Calculated properties

Task: estimate the RPBE result for the GeTeZr2(01-15) surface (R3m).
Answer: Ead of H using RPBE -0.64 eV, Ead of S using RPBE -2.04 eV and ΔE_H* − ΔE_S* (RPBE) 1.40 eV